First-principles data

With PBEsol, we obtain for the point defect Cl$_{i}$ in c-BAs (defect charge of +1) (remark: from a small supercell, whose images affect the defect strongly; rough, as an atom is too loosely held to be harmonic) a smallest eigenvalue of the on-site force-constant matrix of Cl of 2.4 eV/Å², a Cl self-force constant in the principal direction of intermediate stiffness of 13.5 eV/Å² and a Cl self-force constant along the stiffest principal axis of 37.2 eV/Å².